Pt<sub>4</sub>Ni<sub>3</sub> (space group Cm, No. 8), Ag<sub>Ni</sub> (site 2 of 3), 8.33% Ag doping / DFT-PBEsol / electronic DOS in a window of about ±0.4 eV centered on the Fermi energy 1.430 states/eV per atom / spin polarization around the Fermi energy -38.47 % / total spin magnetic moment of the cell 11.32 μ_B / maximum local spin moment 0.782 μ_B
Zr<sub>3</sub>CN<sub>2</sub> (space group P-1, No. 2), B<sub>C</sub>, 1/4 substitution / DFT-r2SCAN / electronic DOS in a window of about ±0.4 eV centered on the Fermi energy 0.263 states/eV per atom